| Formula | Symmetry | System | Theory | Density of states within about 0.4 eV of the Fermi level [states/eV per atom] |
|---|---|---|---|---|
| CoGaGe | Pnma, #62 | - | MGGAC | 0.556 |
| ZnInPO | Pmc21 | - | DFT-LDA | 0.108 |
| Ca₂La₂Ir | P2/m, #10 | Pt incorporated on the Ir sublattice (PtIr), sublattice concentration 1/6 | r2SCAN meta-GGA | 0.940 |
| Ir3InAl2 | P4/mmm | Ag substituting for In, 1 in 4 | HSE06 hybrid DFT | 0.196 |
| Ru₅Pt₇ | Cm, #8 | neutral vacancy on the Pt sublattice (VPt) (site 1 of 7), simulation box of 36 atoms | HSE12 | 0.620 |
| ScTi₅N₆ | C2/m, #12 | - | r2SCAN meta-GGA | 0.387 |
| NbW₃S₃Se₅ | P3m1, #156 | Cl incorporated on the S sublattice (ClS) (site 1 of 3), sublattice concentration 1/9 | rVV10 | 0.341 |
| TaW2Mo4 | I4mm | neutral W vacancy (8-fold site), 35-atom cell | r2SCAN+SOC | 0.551 |